Computed values

## GdSnN (P4/nmm), at 0.5 GPa
mBEEF results
electronic DOS in a window of about ±0.2 eV centered on the Fermi energy: 0.435 states/eV per atom
spin polarization near the Fermi level: 19.91 %
largest atomic spin magnetic moment: 6.808 μ_B

## Sc2RuAgC (P4/mmm)
SevenNet-0 (machine-learned potential) results
ΔEf: -0.43 eV atom⁻¹

## K3GeSe3 (C2/m)
DFT-PBEsol results
average high-frequency dielectric constant: 4.585
orientationally averaged refractive index in the long-wavelength limit: 2.141

## Rb4OBrI (I4mm)
hybrid DFT (HSE06) results
calculated minimum direct band gap: 1.859 eV
reciprocal of the direction-averaged inverse hole effective mass: 1.296 m₀

## HfPt2Ag (P4/mmm)
PET-OMat-S (machine-learned potential) results
bulk modulus K: 173 GPa

## RhCu3 (Pmmm)
DFT (LDA) results
ΔEf: 0.08 eV atom⁻¹

## Cd2Nb2S7 (C2/m)
r²SCAN+rVV10 results
remark: doubtful: it includes the strain energy of another functional's geometry
ΔEf: -0.77 eV atom⁻¹

## In6SeS3 (Pm)
PET-OMAD-S (machine-learned potential) results
shear sound speed (polycrystalline): 1.565 km/s
elastic Debye temperature θD: 180.8 K

## TiNiPtAl (F-43m)
RPA@r²SCAN results
ΔEf: -0.78 eV atom⁻¹

## SrLiO2 (P4/mmm), on the lattice of SrAgO2
AM05 results
remark: doubtful
Drude plasma frequency for light polarized along c: 1.387 eV
ρ0λ along c: 35.69 10⁻¹⁶ Ω m²

## YIn3O6 (R3)
DFT (r2SCAN) results
ΔEf: -2.32 eV atom⁻¹

## SrSnHgO2Br2 (Cm), at the lattice parameters of SrSnHgO2Cl2
mTASK results
calculated minimum direct band gap: 3.273 eV

## GaAsO4 (Cmmm)
DFT-PBEsol results
remark: doubtful
average high-frequency dielectric constant: 4.714
orientationally averaged refractive index in the long-wavelength limit: 2.171

## Cd5STe4 (R3m)
DFT-PBEsol results
ΔEf: -0.40 eV atom⁻¹

## CaSnS2 (P4/mmm), -3% equibiaxial strain in (001)
B3LYP results
remark: doubtful
calculated minimum direct band gap: 0.884 eV

## Ni3Co2Cu (P-3m1)
DFT (r2SCAN) results
total magnetic moment per atom: 0.99 μ_B/atom

## MgPd2Sn (Fm-3m)
r²SCAN-L results
calculated bandgap: 0.00 eV

## LaInOSe2 (Aem2)
DSH results
calculated minimum direct band gap: 2.164 eV

## CaMn2NP (Cmcm)
PET-OMat-S (machine-learned potential) results
ΔEf: -0.85 eV atom⁻¹

## LiBaBO3 (C2/m)
OFR2 results
ΔEf: -2.60 eV atom⁻¹

## BaSr2CaSe3S (Pm)
SG4 results
remark: doubtful
effective mass of electrons: 0.40 m₀

## TaNb3N4O4 (Cm)
DFT (r2SCAN) results
remark: doubtful
effective mass of electrons: 1.51 m₀

## GaAlBP3 (P3m1)
PBEsol on HSE06 bands + SOC results
mobility of holes parallel to the basal plane at T = 300 K: 483.6 cm²/Vs
μh (∥ c, 300 K): 145.8 cm²/Vs
mean mobility of holes parallel to the strained plane at 300 K: 483.6 cm²/Vs
hole mobility μh normal to the plane of strain at 300 K: 145.8 cm²/Vs

## Ti4AlGe (I422)
hybrid DFT (HSE06) results
volume: 16.4 Å^3/atom